rev-vdW-DF2//r2SCAN+rVV10 predicts that the reaction Pb(CH3)* + F* + CH4(g) → Pb(CH3)2* + HF(g) at a top Pb atom (originally bonded to 7 F) on (111) crystal plane of beta-phase PbF2, as a surface (in-plane supercell area: 1.35 nm2) (remark: not checked against measurements; may include a rearrangement of the surface) has a reaction energy of the ligand's uptake of 1.82 eV.